Formula	Symmetry	System	Functional	Remark	Result
AuSnBi	C2, No. 5	-	hybrid DFT (HSE06)	doubtful: it includes the strain energy of another functional's geometry	heat of formation 0.03 eV atom⁻¹
MgIn2SnAs4	P1, No. 1	-	hybrid DFT (HSE06)	-	theoretical electronic band gap 0.64 eV
TaW5Mo	Fmm2, No. 42	(001) biaxial strain, ε = -3%	MACE-MPA-0 (machine-learned potential)	-	strain energy 53.57 meV atom⁻¹; mean in-plane stress σ∥ (positive = tensile) -18.50 GPa
WMo3S6Se2	Imm2, No. 44	at a pressure of 0.5 GPa	optB88-vdW	-	electron effective mass m* 0.65 m0